Simulation summary

Crystal; System; Method; Remark; Free-surface segregation energy from a substitutional site in bulk RuAl (negative if bound), solute on the RuAl fracture surface [eV]
P in place of Ru at the RuAl(110) / TiN(111) (Ti-terminated) coincidence interface; solute coverage 1 atom per 1.64 nm², 13:21 coincidence cell, 11.3° rotation, TiN strained 1.7% and -1.2%; r²SCAN; "not checked against measurements; an idealized interface, with no sites tried inside the TiN; a lower, rearranged form isn't counted; the conductor would break within itself first"; -2.09